Calculated properties

AlAs<sub>6</sub>B<sub>5</sub> (space group #38) / rev-vdW-DF2 (remark: doubtful) / a-axis lattice constant: 7.349 Å